r2SCAN + T-matrix and Boltzmann transport predicts that Cu on Si's site in 3C-SiC [F-43m] (neutral, 3 unpaired electrons, 1e20 defects/cm³) (remark: this method missed its lab check; leaves out scattering by the defect's spin or reorientation; may not be converged in the phonon mesh) has a phonon thermal conductivity kph at 300 K for a Casimir length of 20 nm of 29.6 W/(m·K), a phonon thermal conductivity kph at 300 K for a Casimir length of 100 nm of 64.3 W/(m·K) and a phonon thermal conductivity kph at 300 K for a Casimir length of 1000 nm of 109 W/(m·K).